r²SCAN's bands and phonons, by Fröhlich's formula run on cubic boron monophosphide finished: Fröhlich coupling α of the more strongly coupled carrier, with r2SCAN's phonons = 0.0
r²SCAN's bands and phonons, by Fröhlich's formula run on Li2KSbS4 (I-42m) finished: Fröhlich coupling α of the more strongly coupled carrier, with r2SCAN's phonons = 2.9
r²SCAN's bands and phonons, by Fröhlich's formula run on ScGa7N8 (Cm) finished: Fröhlich coupling α of the more strongly coupled carrier, with r2SCAN's phonons = 1.3